Computed values

Q: What does PBEsol give for TaMn2Si (space group Fm-3m)?
A: The density of states N(E) averaged over approximately E_F ± 0.2 eV is 0.849 states/eV per atom, the mean Fermi speed is 2.340 10⁵ m/s, the spin polarisation near the Fermi level is -55.73 %, the polycrystalline shear modulus in the Voigt-Reuss-Hill approximation is 126.8 GPa, the polycrystalline Young's modulus (Hill) is 327.1 GPa and the second-order elastic constant C11 is 412.5 GPa.

Q: What does LDA give for the (010) surface of Zr2PtGe (space group P21/m) (7.8 Å film)?
A: The density of states N(E) averaged over approximately E_F ± 0.2 eV is 0.739 states/eV per atom.

Task: estimate the MS1 result for the tetragonal BaMg2AuZn(100) surface (space group I4mm) (6.7 Å thick film) (remark: doubtful).
Answer: density of states N(E) averaged over approximately E_F ± 0.2 eV 0.702 states/eV per atom

Q: What does HISS give for the (001) surface of Au2Ag8In (space group C2/m) (6.2 Å film)?
A: The density of states N(E) averaged over approximately E_F ± 0.2 eV is 0.283 states/eV per atom.

Task: estimate the r2SCAN result for the orthorhombic Ti3Se(010) surface (space group Cmcm) (9.4 Å thick film).
Answer: density of states N(E) averaged over approximately E_F ± 0.2 eV 1.087 states/eV per atom

Task: estimate the HSE03 result for the trigonal PdNiIn2Bi(11-20) surface (space group P3m1) (8.9 Å thick film).
Answer: density of states N(E) averaged over approximately E_F ± 0.2 eV 0.354 states/eV per atom

Q: What does optB88-vdW give for the monoclinic Hf2Nb3C2N3(100) surface (space group C2/m) (13.8 Å thick film)?
A: The density of states N(E) averaged over approximately E_F ± 0.2 eV is 0.491 states/eV per atom.

Task: estimate the r2SCAN result for the tetragonal Fe2Co2Pd(110) surface (space group I4/mmm) (7.9 Å thick film).
Answer: density of states N(E) averaged over approximately E_F ± 0.2 eV 0.632 states/eV per atom, spin polarisation near the Fermi level -55.13 % and max. atomic spin moment m_s 3.067 μB